hybrid DFT (HSE06) run on Sr2ScTaN4 in P2/m finished: calculated VBM–CBM gap = 0.6 eV
DD-r²SCANH with spin-orbit coupling run on LuYO2I2 in Pmma finished: smallest vertical gap relative to the band gap Eg, both from DD-r2SCANH = 0.00 eV
hybrid DFT (HSE06) run on CrGeO4 in I4_1md finished: atomic volume = 9 Å^3/atom
DFT (PBEsol) run on Zr2CuAs2 in P63/mmc finished: formation energy per atom = -0.9 eV/atom